Calculated properties

monoclinic hafnium(IV) oxide, zirconium-on-hafnium substitution adjacent to a lutetium-on-hafnium substitution, charge +1, spin 1, about C1 symmetry, nucleus: Hf with 7 O at 2.04 to 2.20 Å, 2.11 Å from the atom with the most spin by HSE06 hybrid DFT => integrated spin magnetization in the atom's Voronoi volume -0.017 electrons, net s-electron spin within the atom's projector augmented-wave sphere -0.001 electrons, p contribution to the site's PAW-sphere spin magnetisation -0.001 electrons, atomic d spin population ρ_d (PAW sphere) -0.018 electrons
F-terminated Si(110) with one F per top-layer Si atom, etch step Br(g) → Br (on the site's own Si), with the surface's Si-Si parted (the first reaction of Br• near the Si-Si chain bond of (*Si)(*SiF)SiF2; once the site has reacted with 1 F2), periodic surface cell, 1.25 nm² in area by rev-vdW-DF2//r²SCAN+rVV10 (remark: not checked against measurements; without the halogen atom's spin-orbit coupling) => ΔE_rxn (separated reactants → product) -1.64 eV
ruthenium monosilicide (RuSi) (space group Pm-3m, no. 221), vacancy-mediated cadmium diffusion, Ru-site substitutional–vacancy pair, vacancy also on the Ru site by PBEsol on r²SCAN geometries (remark: the same calculation in r2SCAN missed its lab check; may not be converged with the cell's size) => activation energy of diffusion at a fixed vacancy concentration 3.33 eV
hafnium(III) nitride (HfN) (space group Fm-3m, no. 225), suspended 0.62 nm diameter [100]-oriented nanowire, wire stoichiometry Hf6N6, 12 atoms in the 1D unit cell by r2SCAN meta-GGA => g(E_F), electronic density of states per atom at the Fermi level 0.433 states/(eV atom)
SiH2Cl2* → SiH2Cl* + Cl* on Si-terminated NbSi2(10-12) with 13.7 Si/nm² preadsorbed, slab area 1.53 × 10⁻¹⁴ cm² per cell by r²SCAN+rVV10//rev-vdW-DF2 (remark: the same calculation in rev-vdW-DF2 missed its lab check on clean surfaces' barriers; the surface itself rearranges; the layer has a lower arrangement that the search missed) => activation energy of the reverse reaction from the separately adsorbed products 1.77 eV
wurtzite gallium mononitride, nitrogen vacancy adjacent to a manganese-on-gallium substitution, total magnetization (μB): 4 for q = +3, 3 for q = +2 by r2SCAN meta-GGA (remark: the spin is unsure; one charge would lose its carrier to a band; from an extrapolated curve; such values missed their lab check) => Franck–Condon relaxation energy in charge state +3 after a vertical transition from charge state +2 0.67 eV, mean number of phonons emitted (Huang–Rhys factor) on relaxing in charge state +3 from the charge +2 geometry 31
Ti2AlC (space group P63/mmc, no. 194), phosphorus hopping between interstitial positions, top of the 3D migration barrier, P in a 3Ti+3Al environment, host C off-lattice by r2SCAN meta-GGA (remark: rough, from a coarse k-mesh) => defect relaxation volume 14.1 Å³
amorphous 2:1:2 indium-gallium-zinc oxide, O atom (bonded to 2 In and 2 Zn at 2.03 to 2.13 Å), melt-quench model no. 6, without defects by r²SCAN with semicore states (remark: such values missed their lab check; a learned potential made the glass; the sign means little, as η is near 1) => oxygen-17 quadrupolar coupling C_Q -2.79 MHz
pristine Mo(110), N atom (bonded to 2 C and Hf, and to Mo of the surface; one of 3 alike) of intact adsorbed Hf(NEt2)4, 0.65 nm⁻² coverage by r²SCAN ΔSCF on r²SCAN+rVV10 geometries (remark: its lab check passed, but had no case like this) => E_B(N 1s) (E_F = 0, calibrated to one experimental line) 398.64 eV
polar orthorhombic Hf0.5Zr0.5O2 (space group 29) with cation-site Ba at 3.12% and compensating O vacancies on 1.56% of the O sublattice, coherent with the (111) plane of the polar phase at 0% biaxial strain, in its own most stable orientation, one SQS supercell (Zr16Hf15BaO63) by r2SCAN meta-GGA (remark: not checked against measurements) => total energy relative to the ferroelectric orthorhombic (Pca2_1) film 0.0 meV per formula unit
6-atom Bi cluster on the clean buckled-dimer Ge(100)-p(2×2) surface, best structure from the search, no reaction with the substrate by rev-vdW-DF2 (remark: the same calculation in r2SCAN+rVV10 missed its lab check; may include a change of the surface itself) => per-atom dissociation energy of the supported cluster into isolated adatoms 0.62 eV, energy to remove one atom from the cluster as an isolated adatom 1.23 eV
reaction of TiH2F2 with H2 to form TiH3F and HF in the gas phase by collision-limit rate theory on CCSD(T)//ωB97X-D3(BJ) (remark: the same calculation in ωB97M-V missed its lab check on rates; no saddle was found, and the real rate may be far lower) => upper bound on log10 k_HPL at 100 °C (k in cm³/molecule/s) -39.4, upper bound on log10 k_HPL at 200 °C (k in cm³/molecule/s) -32.8, upper bound on log10 k_HPL at 300 °C (k in cm³/molecule/s) -28.5, upper bound on log10 k_HPL at 400 °C (k in cm³/molecule/s) -25.5
a-GaZnO (Ga:Zn = 1:1), O atom (bonded to 2 Ga and 1 Zn at 1.84 to 1.97 Å) (the lower in coupling of 2 such), melt-quench model no. 3, without defects by r²SCAN with semicore states (remark: such values missed their lab check; a learned potential made the glass) => oxygen-17 quadrupolar coupling C_Q 6.00 MHz
zinc monoxide (ZnO) (space group P63mc, no. 186), B4 structure, uniaxial strain ε_zz with z ⊥ (0001), ε_xx = ε_yy = 0 by r2SCAN meta-GGA => true stress σ at a tensile strain of 15% 23.5 GPa, true stress σ at a tensile strain of 18% 13.3 GPa
amorphous In-Ga-Zn oxide (In:Ga:Zn = 1:2:1), H atom (neighbours Ga at 1.57 Å (which has 4 O); nearest O at 2.54 and 2.63 Å) at interstitial H (charge -1; as H on metal; nearest metals Ga at 1.6 Å, Ga at 2.7 Å, Ga at 2.9 Å, Zn at 3.2 Å and Zn at 3.4 Å) by r2SCAN meta-GGA (remark: such values missed their lab check, which had only other elements; a learned potential made the glass; usually not the lowest form at this charge) => ²H quadrupole coupling C_Q (eQV_zz/h) 0.074 MHz, asymmetry parameter η of the electric field gradient tensor 0.06
elementary step SiI3OCH(CH3)2* → SiI2OCH(CH3)2* + I* at the Si/Ti-terminated (0001) surface of Ti5Si3 by RPBE//rev-vdW-DF2 (remark: the program warned about an electronic state; it probably has a faster way to split) => transition-state energy relative to the gas-phase reactant -1.20 eV